DFT results

vdW-DF-cx predicts that cubic WO₃ (uniaxial strain ∥ [001]: -1.5%) (remark: doubtful) has a CBM effective mass of 0.22 m_e. As measured, unstrained WO3 (P21/c) has an electron mass of 0.9 m_e (298 K, approximate value). LDA gives WBiI (space group P6̄m2) a formation energy per atom of 0.5 eV/atom. LDA predicts that VMo₃STe₇ (space group P3m1) has a theoretical bandgap energy of 0.0 eV. LDA predicts that IrCo₃ (space group P6̄m2) (biaxial ε_∥ = +1%, (0001) plane) has an electronic DOS in a window of about ±0.2 eV centered on the Fermi energy of 1.371 states/eV per atom, a mean Fermi speed of 2.554 10⁵ m/s, a spin polarisation in the vicinity of the Fermi level of 7.01 % and a largest on-site spin moment of 1.611 μB. r2SCAN predicts that Zn₄Se₂TeS (space group Fmm2) has a lattice constant a of 8.076 Å, a b lattice parameter of 8.078 Å, a c-axis length of 11.39 Å, a calculated density of 5.176 g/cm^3 and a mean nearest-neighbour distance of 2.412 Å. PBEsol gives Zr₂TiPdSi₄ (space group Pm) ((010) biaxial strain, ε_∥ = +2.4%, ε_⊥ = 0) an electronic DOS in a window of about ±0.2 eV centered on the Fermi energy of 0.616 states/eV per atom, a strain energy of 14.13 meV/atom and a mean biaxial stress (tension positive) of 5.692 GPa. PBE predicts that Au₃Zn (space group Pm3̄m) (remark: without LO-TO splitting) has an ω_max(Γ) of 147 cm⁻¹. MACE-MPA-0 (machine-learned potential) predicts that Gd₂YO₂ (space group I4/mmm) has a cell volume per atom of 26 Å3/atom. WC gives ZnSiN2 (space group P3m1) (-1% uniaxial strain along [0001]) a cell volume per atom of 10 Å3/atom. PBE+D3 predicts that Cd₂Zn₆SeS₅Te₂ (space group Cmm2) ((001) biaxial strain, ε_∥ = +2%, ε_⊥ = 0) (remark: doubtful) has a harmonic mean of the directional hole effective masses of 0.271 m_e. PET-OMAD-S+D3(BJ) (machine-learned potential) gives WSSe (space group P-6m2) (at 4.5 GPa) a cell volume per atom of 17 Å3/atom. LDA predicts that KNa2PS4 (space group I-42m) (on the lattice of KAg2PS4) (remark: without LO-TO splitting) has an ω_max(Γ) of 571 cm⁻¹. optB88-vdW gives matlockite-type BaFI (space group P4/nmm) (remark: without LO-TO splitting) an ω_max(Γ) of 251 cm⁻¹. PBEsol predicts that HfCo6Ge6 (space group P6/mmm) (-1.2% biaxial strain in the (0001) plane) has a lattice constant a of 4.919 Å, a c-axis length of 7.734 Å, a calculated density of 9.916 g/cm^3, a mean nearest-neighbour distance of 2.427 Å, a minimum first-shell distance around Hf of 2.627 Å and a distance from hafnium to the furthest atom in its first coordination sphere of 3.125 Å. r2SCAN gives HfRhSi (space group P6̄2m) an electronic DOS in a window of about ±0.2 eV centered on the Fermi energy of 0.525 states/eV per atom. PBEsol gives FeCoPt (space group P3m1) (cell parameters taken from FeCoNi) a Drude plasma frequency for light polarized along c of 5.440 eV, a direction-averaged resistivity scaling figure of merit (ρ_0λ) of 4.793 10⁻¹⁶ Ω m², a ρλ perpendicular to the c-axis of 4.096 10⁻¹⁶ Ω m² and a ρ_0λ along c of 7.261 10⁻¹⁶ Ω m². LDA predicts that CdHgTe₂ (space group P3m1) (at a pressure of 1 GPa) has a lattice constant a of 4.516 Å, a c-axis length of 7.411 Å, a calculated density of 7.210 g/cm^3, a mean nearest-neighbour distance of 2.768 Å, a minimum first-shell distance around Hg of 2.773 Å and a distance from mercury to the furthest atom in its first coordination sphere of 2.778 Å. PBE gives Mg₄ZrGeO₈ (space group C2/m) a CBM effective mass of 0.36 m_e. PBE predicts that Mg₂Cd₂Zn₃Se₇ (space group R3m) has a CBM effective mass of 0.10 m_e. MACE-MPA-0+D3(BJ) (machine-learned potential) gives CsRbPb₂Cl₆ (space group P4/mmm) a formation energy per atom of -1.7 eV/atom. PBEsol predicts that BiTaO₄ (space group I4₁/a) has a formation energy per atom of -2.2 eV/atom. PBE predicts that a 2D form of WTe₂ (isotropic in-plane strain of -1%) has a strain energy of 2.077 meV/atom and a mean in-plane 2D stress (positive = tensile) of -0.919 N/m. r2SCAN+rVV10 predicts that HfTe₂ (space group P3̄m1) (uniaxial [11̄00] strain of -4.5%, laterally clamped) has an electronic DOS in a window of about ±0.2 eV centered on the Fermi energy of 0.210 states/eV per atom, a mean Fermi speed of 4.882 10⁵ m/s, a strain energy of 17.92 meV/atom and a uniaxial normal stress (compression negative) of -4.101 GPa. PBE gives TiCr₃O₆ (space group R3) (shear strain of +3% between the [11̄00] and [0001] directions) a magnetic moment of 0.2 Bohr magnetons per atom.